DFT results

DFT (r2SCAN) predicts that the (011) facet of Mg7Ba6F26 (Immm) (F termination above Mg, from the bulk band edges) has an E_vac − E_VBM of 8.3 eV.